With WC, we obtain for As substituting for O (2-fold site) in Ba5Cr5O14 in P-3m1 (1 in 14) (remark: not the ground state; doubtful: it includes the strain energy of another functional's geometry) a substitution energy of 4.4 eV. Calculations on substitutional P on the O site (P_O) (next to 3 Ca and 3 Mg) in Ca2 Mg1 O3 in P-3m1, trigonal (substitution level 1/12) with MACE-MPA-0 (machine-learned potential) yield a substitution energy of 6.6 eV.